Computed values

With r2SCAN with spin–orbit coupling, we obtain for LaNi2Si (R-3m) (remark: not checked against measurements) a ρλ along the a axis at constant λ of 9.28 ×10⁻¹⁶ Ω m², a resistivity–mean free path product for transport along c, constant-λ approximation of 26.2 ×10⁻¹⁶ Ω m² and a ρλ averaged over directions at constant λ of 11.8 ×10⁻¹⁶ Ω m². With HSEsol, we obtain for Va_La in rhombohedral perovskite LAO (in its lowest form at each charge) (remark: rough, as the host's stress is far from linear; the supercell may bias an open shell's anisotropy; not checked against measurements) a rate of change of the formation energy with equibiaxial tensile strain in (001), charge -1, Fermi level at the top of the valence band of 19 meV/%, a rate of change of the formation energy with uniaxial-stress tensile strain along [100], q = -1, Fermi energy at the valence band edge, lowest value over orientations of -25 meV/% and an upper limit over orientations of the formation energy vs. tensile strain slope, uniaxial stress along [100], charge -1, Fermi energy at the valence band edge of 59 meV/%. With DFT (PBEsol), we obtain for the band of the wag of SiH2 bonded to two Si (one mode per cell) at the reacting site before the step H* + H* → H2(g) (with both atoms from the first of two neighbouring top atoms that aren't dimerised (SiH-H and GeH-H); each site atom also has an outer H) on H-covered Si(001)-2×1 (2.4 nm² cell) (remark: not checked against measurements; rough, from few k-points) a sum of the two in-plane components of the infrared intensity per cell of 930 km/mol. With HISS, we obtain for a substitutional nitrogen impurity (N_O) in amorphous In-Ga-Zn-O of composition In:Ga:Zn = 5:1:6 (at an O site originally bonded to Zn at 1.97 Å, In at 2.05 Å, In at 2.12 Å, Zn at 2.33 Å) (remark: a learned potential made the glass; not checked against measurements, and a related check on crystals missed; a single hole may be bound too weakly; one site in one model) an effective Hubbard correlation energy U of the defect of 0.26 eV.